DFT results

Formula & Case & Functional & Remark & ¹⁷O QCC (C_Q) [MHz] & Asymmetry ηQ of the quadrupole coupling tensor \\
\hline
a-InGaZnO4 (cooling rate 3 K/ps) & O atom (bonded to 1 In, 1 Ga and 2 Zn; 2.80 Å from the defect) at an O vacancy (charge 0; the missing O was bonded to 1 In, 1 Ga and 2 Zn; nearest metals Zn at 1.7 Å, Ga at 1.8 Å, Zn at 2.3 Å, In at 2.4 Å and Zn at 2.9 Å) & r2SCAN meta-GGA & such values missed their lab check; a learned potential made the glass & -1.68 & 0.86 \\